[WC] TaNb₂W₃ (space group P2/m): mean density of states in a window of roughly ±0.4 eV centred on EF = 0.734 states/eV per atom
[BEEF-vdW] Ag₂SnGeTe₄ (space group Fmm2), neutral Ag antisite on the Ge site, 32 atoms/cell: mean density of states in a window of roughly ±0.4 eV centred on EF = 0.339 states/eV per atom